DFT results

| Compound | Space group | System | observed | Method | Theoretical minimum vertical band gap [eV] |
|---|---|---|---|---|---|
| cubic LiH | #225 | -1% (111) biaxial strain | - | GW (G0W0@PBE) | 4.812 |
| cubic LiF | #225 | - | band gap = 13.6 eV (direct) | LDA (VWN) | 8.992 |